Calculated properties

According to r2SCAN, the yttrium cobalt boride YCo2B2 (I4/mmm) has a crystal density of 6.46 g/cm3, an E_hull (compound itself excluded from the hull) of -48 meV atom⁻¹, a cohesive energy E_c of 5.72 eV atom⁻¹ and an electronic DOS g(E_F) of 0.30 per eV per atom. In experiments on Mg2SnO4 (Fd-3m), the density is 4.74 g/cm³. According to r2SCAN, magnesium orthostannate (Mg2SnO4) (P4_122) has a crystal density of 4.76 g/cm3, an E_hull (compound itself excluded from the hull) of -11 meV atom⁻¹ and a cohesive energy E_c of 5.09 eV atom⁻¹. According to r2SCAN, the titanium tantalum carbide Ti3Ta5C4 (P2_1) has a crystal density of 11.22 g/cm3, an E_hull (compound itself excluded from the hull) of 24 meV atom⁻¹, a cohesive energy E_c of 7.73 eV atom⁻¹ and an electronic DOS g(E_F) of 0.50 per eV per atom. At the r2SCAN level, the Hf-Os-Zn compound Hf2OsZn (P4/mmm) shows a crystal density of 14.63 g/cm3, an E_hull (compound itself excluded from the hull) of 14 meV atom⁻¹, a cohesive energy E_c of 6.08 eV atom⁻¹ and an electronic DOS g(E_F) of 0.22 per eV per atom.